Computed values

r²SCAN+rVV10 shifted to the HSE06 gap predicts that C4H8N2OS (space group #14) has an index of refraction at 589 nm approximately perpendicular to the bc-plane of 1.66, a n_b(589 nm) of 1.72 and a refractive index at 589 nm at 10° to the c axis of 1.91.
r²SCAN+rVV10 shifted to the HSE06 gap predicts that C6H16Cl2N2Pd (space group #9) has a n_b(589 nm) of 1.72, a refractive index at 589 nm approximately along c* of 1.74 and a principal refractive index at 589 nm (9° from a) of 1.80.
r²SCAN shifted to the HSE06 gap predicts that Sr5(BO3)3Cl (space group #20) has an index of refraction for a-polarized light (589 nm) of 1.72, a n_b(589 nm) of 1.71 and a refractive index along the c axis at 589 nm of 1.71.
r²SCAN+U shifted to the HSE06 gap gives RbGdMnO3 (space group #63) an index of refraction for a-polarized light (589 nm) of 1.94, a n_b(589 nm) of 1.83 and a refractive index along the c axis at 589 nm of 1.93.